Ga3AlBAs5 in Cm by DFT (PBEsol) → isotropic aggregate VP 5.363 km s⁻¹, vt (polycrystal) 3.135 km s⁻¹, θD from elastic constants 377.4 K
AuInSn in F-43m, He_i^{0}, 24 atoms per supercell by r2SCAN meta-GGA → displacement d_max of the most displaced host atom 0.027 Å
U2Ir2Sn in P4/mbm, In_Sn, 25% In-doped by DFT-LDA (remark: doubtful) → net μ_spin per cell 6.174 μB
TbScGe, film, in (001) orientation,, thickness ≈ 8 Å, Lu substituted for the outermost Tb by SCAN+rVV10 → theoretical bandgap energy 0.00 eV
K2MnSe2 in Ibam, Zn_Mn, 1/6 substitution by r2SCAN meta-GGA (remark: not the ground state) → unit-cell parameter a 7.061 Å, cell parameter along the b axis 13.23 Å, lattice parameter c 6.497 Å, mean distance between the dopant and its 4 nearest neighbours 2.505 Å, volume change per atom -0.821 %
Li3SbNi2O6 (010) in C2/m, 8.9 Å thick film by LDA+U → largest atomic spin magnetic moment 1.689 μB
KLa2TaO6 in C2/m, S substituting for O (site 1 of 4), 1 in 24 by r2SCAN meta-GGA → substitution energy 4.09 eV
stillwellite-type SrBPO5, H_i^{0}, 24 atoms per supercell by mBEEF (remark: doubtful: differences from other cells or methods may come from unequal k-meshes, smearings or other settings) → largest atomic spin magnetic moment 0.378 μB